Simulation summary

1. bixbyite In2O3, carbon–gallium complex (CO–GaIn), charge +3, spin 1/2, on the In site with 6 O at a mean 2.19 Å, about C1 symmetry, nucleus: In with 5 O at 2.06 to 2.17 Å, 3.53 Å from the atom with the most spin: r2SCAN on HSE06 geometries (remark: probably depends on the cell's size) indium-115 quadrupole coupling constant eQV_zz/h 65.2 MHz, Voronoi spin population of the atom 0.045 electrons